DFT results

MgY$_2$ScN [P4/mmm] by AM05 -> atomic volume 21.0 Å^3/atom
Nb2MoRu9 [P-3m1] by hybrid DFT (HSE06) -> lowest optical phonon frequency at Γ (imaginary shown as negative) 102.3 cm^-1
Pd5Ge2Si3 [P4/mmm] by DFT (PBEsol) -> density of states within about 0.2 eV of the Fermi energy 0.433 states/eV per atom
Hf$_2$AuC [R3m], at the lattice parameters of Nb$_2$AuC by HSE12s -> density of states within about 0.2 eV of the Fermi energy 0.754 states/eV per atom, avg. Fermi velocity v$_F$ 3.329 10⁵ m/s